First-principles data

Within optB86b-vdW, CuTiSe₂ [R3m, no. 160] is found to have a theoretical density of 5.89 g/cm³, a decomposition energy (negative if stable) of 109 meV/atom and a total density of states (TDOS) at EF of 0.63 per eV per atom.

Within r2SCAN+rVV10, the (001) surface of Cu₂WTe₄ [P4̄2₁c, no. 114] is found to have an ionisation energy of 4.8 eV.

Li₅In₂SbTe₂S₆ [P2, no. 3] was studied in r2SCAN+rVV10, where its formation enthalpy equals -0.9 eV atom⁻¹.

Within r²SCAN, LaSc(BO3)2 [P21] is found to have a formation enthalpy of -3.3 eV atom⁻¹.

Within r²SCAN, Y₃PdAg [R3, no. 146] is found to have a magnetic moment of 0.1 Bohr magnetons per atom.

A N interstitial defect (Nᵢ) in Mg₃Ni₂₀B₆ [Fm3̄m, no. 225] was studied in r²SCAN, where its binding energy Eb of one inserted N atom equals -1.13 eV, its relaxation volume of one N interstitial equals 10.4 Å^3 and its ΔM_tot of the cell on adding one N atom equals 0.00 μB.

The (110) surface of Pd₂MnIn [Fm3̄m, no. 225] was studied in PET-MAD, on structures that it relaxed and DFT didn't (remark: on (110)), where its activation energy for dissociative chemisorption of H₂(g) (ML potential energies and geometries) equals 0.00 eV.

Zn₅BeGa₂Al₁₀O₂₄ [C2, no. 5] (carriers: electrons) was studied in HSE06 with spin-orbit coupling where it matters, over all directions, where its CBM effective mass equals 0.38 m₀.